Simulation summary

We ran DFT (LDA) on GaVO4 (space group Cmmm) and found that its direction-averaged hole mass m_h (harmonic mean) is 1.780 mₑ.
When Sr2LaTaO6 (space group Pmm2) (under an applied pressure of 2 GPa) is calculated with mBJ (remark: doubtful), the direction-averaged hole mass m_h (harmonic mean) is 3.784 mₑ.
When In3Al2BP6 (space group Cm) is calculated with DFT (PBE), the direction-averaged hole mass m_h (harmonic mean) is 0.295 mₑ.
We ran DFT (PBE) on Y3TaO7 (space group Cmcm) ((001)-plane biaxial strain: -1%) and found that its direction-averaged hole mass m_h (harmonic mean) is 1.742 mₑ, its E(ε) − E(0) is 2.569 meV atom⁻¹ and its average in-plane stress (σ_xx + σ_yy)/2 (tensile > 0) is -2.866 GPa.
When 8H-SiC (uniaxial strain ε = -1.5% along [0001]) is calculated with DFT (r2SCAN), the direction-averaged hole mass m_h (harmonic mean) is 0.498 mₑ, the E(ε) − E(0) is 4.198 meV atom⁻¹ and the uniaxial stress (+ tensile, − compressive) is -8.742 GPa. In experiments on unstrained SiC (alpha, wurtzite, P63mc), the hole mass is 1 m_e (300 K).
When Li2NiZrO4 (space group C2/m) (uniaxial strain ε = -2.4% along [010]) is calculated with DFT (PBE), the direction-averaged hole mass m_h (harmonic mean) is 1.422 mₑ, the maximum local spin moment is 1.513 Bohr magnetons, the E(ε) − E(0) is 4.986 meV atom⁻¹ and the uniaxial stress (+ tensile, − compressive) is -6.418 GPa.
When Mg2TiGeO6 (space group R3) (under an applied pressure of 15 GPa) is calculated with DFT (r2SCAN), the direction-averaged hole mass m_h (harmonic mean) is 1.555 mₑ.
We ran DFT (PBE) on Ba3Ti2PbO9 (space group Amm2) (under an applied pressure of 16 GPa) (remark: doubtful) and found that its direction-averaged hole mass m_h (harmonic mean) is 1.329 mₑ.